| Crystal | Space group | System | Method | Mean α_L (300–1200 K) from uMLIP molecular dynamics [ppm/°C] |
|---|---|---|---|---|
| Ca2Sc8Pt9 | R-3m | temperature: 1200 | PET-MAD, by classical dynamics | 15.3 |
| Nb₅Ni₆Sn₆ | Cm | temperature: 1200 | PET-MAD, by classical dynamics | 8.7 |
| Rb₃Se₁₇Sn₄Y₁₈ | C2/m | temperature: 1200 | PET-MAD, by classical dynamics | 16.0 |